Computed values

formula & symmetry & case & functional & result \\
\hline
ZrS3 & - & atomically thin sheet & HSE06 hybrid DFT & calculated band-gap energy 2.1 eV \\
half-Heusler PtDySb & - & (110) slab, 4.6 Å thick layer & CHGNet 0.3.0 (machine-learned potential) & surface energy per unit area 0.5 J/m² \\
SnGe2Se6 & C2/c, #15 & - & DFT (PBEsol) & volume 28 Å3/atom \\
RhV3Hf2 & R-3m, #166 & point defect Rh_Hf^{0}, 24-atom supercell & LAK & near-Fermi-level density of states (DOS, window half-width ≈ 0.4 eV) 0.928 states/eV per atom \\